compound & symmetry & method & result \\
\hline
cubic francium sodium ytterbium fluoride (Fr$_{2}$NaYbF$_{6}$) & Fm$\bar{3}$m & r²SCAN & density of states effective mass for electrons 20 m₀; electron effective density of states (Nc) at room temperature 2.3e+21 cm⁻³; splitting between the lowest CB and the next like-spin CB 4.36 eV; separation between the spin-up and spin-down conduction band minima 4.39 eV; hole density-of-states effective mass 42 m₀; effective density of states in the valence band at room temperature 6.9e+21 cm⁻³ \\
orthorhombic barium manganese telluride (Ba$_{2}$MnTe$_{3}$) & Cmcm & r2SCAN+rVV10 & density of states effective mass for electrons 0.53 m₀; electron effective density of states (Nc) at room temperature 9.5e+18 cm⁻³; splitting between the lowest CB and the next like-spin CB 0.30 eV; m$_{h}$* 4.5 m₀; hole density-of-states effective mass 7.7 m₀; effective density of states in the valence band at room temperature 5.4e+20 cm⁻³ \\